TiN/Al0.67Sc0.33N/TiN stack in short circuit ((0001)-oriented wurtzite film, Ti-terminated (111) electrodes), 8 cation planes thick, ordered alloy with zigzag chains of the rarer cation, rock-salt TiN strained to fit the film, abrupt single-domain model, polarized from bottom to top, with one added N atom in the layer of cation plane 2 from the bottom, one per 55 Å², neutral cell | RPBE on r²SCAN+rVV10 geometries (remark: not checked against measurements; the electrode is strained by up to 5.6%) | nitrogen insertion energy referenced to N2 at 0 K, uncorrected: 2.34 eV